Calculated properties

monoclinic InGaAl2N3Sb in Pm, No. 6; HSE; lowest zone-centre optic mode frequency (negative when imaginary): -25.63 cm⁻¹
NiAs-type TiS, biaxial ε_∥ = -2.4%, (10-10) plane; HISS; lowest zone-centre optic mode frequency (negative when imaginary): 272.2 cm⁻¹
cubic TiTaMnIr in F-43m, No. 216; MACE-MPA-0 (machine-learned potential); lowest zone-centre optic mode frequency (negative when imaginary): 152.4 cm⁻¹
hexagonal Zr2S in P63/mmc, No. 194, +1.5% uniaxial deformation along [0001], cell otherwise fixed; GGA-PBEsol; lowest zone-centre optic mode frequency (negative when imaginary): 76.22 cm⁻¹